crystal, case, method, remark, surface segregation energy from the fifth atomic layer (negative if favorable) [eV], ΔE(5→2) for segregation between atomic layers (negative if favourable) [eV], "segregation energy, E(atomic layer 3) − E(atomic layer 5) [eV]", energy change on moving the substituent from the fifth atomic layer to the fourth (negative if favourable) [eV]
clean (11-20) face of GaN, "neutral Y atom on Ga's site, cell cross-section 1.14 nm² parallel to the surface", HSE06-D3(BJ)//r²SCAN+rVV10, r2SCAN+rVV10 missed its lab check, -1.56, -0.20, -0.12, 0.04